According to r2SCAN, Ta substituting for Ti (6-fold site) in TiO (space group P-62m) (1 in 18) has a density of states within about 0.4 eV of the Fermi level of 0.357 states/eV per atom.

According to MACE-MPA-0 (machine-learned potential), Ni4AgAl5 (space group P4/mmm) has a formation energy of -0.5 eV per atom.

At the PBEsol level, a Ta_V center in V2GaC (space group P6_3/mmc) (6.25% Ta) shows a density of states within about 0.4 eV of the Fermi level of 0.554 states/eV per atom.

At the PBEsol level, La3IrO7 (space group Cmcm) shows a density of states within about 0.4 eV of the Fermi level of 0.411 states/eV per atom, a spin polarisation near the Fermi level of -33.83 % and a largest spin moment on one atom of 0.821 μB.

According to HSE06, Sr2SnTe3 (space group C2/c) has a volume of 36 Å³ per atom.

According to TPSS, MgHg2S3 (space group Cmc21) has a volume of 26 Å³ per atom.

At the MACE-MPA-0 (machine-learned potential) level, Re substituting for Cr in Cr2GaC MAX phase (space group P63/mmc) (1 in 16) shows a substitution energy of 0.4 eV.

At the MACE-MPA-0 (machine-learned potential) level, a (001)-oriented surface of YScIr (space group Pnma) (12.8 Å film) shows a surface energy of 1.0 J/m².

At the HSE12s level, ZrMoGe (space group Pnma) shows a density of states within about 0.4 eV of the Fermi level of 0.354 states/eV per atom.

According to LDA, Sn substituting for Ga (site 2 of 3) in In4Ga3AlSb8 (space group Cm) (1 in 6) has a calculated gap between filled and empty levels of 0.000 eV.

According to r2SCAN+rVV10, the (100) surface of NiTa2O6 (space group P42/mnm) (9.5 Å film) has an electron affinity of 5.4 eV.

At the HSE06 level, a (110)-oriented surface of Ir2ZnAl (space group Fm-3m) (10.6 Å film) (remark: doubtful) shows a density of states within about 0.2 eV of the Fermi level of 0.296 states/eV per atom.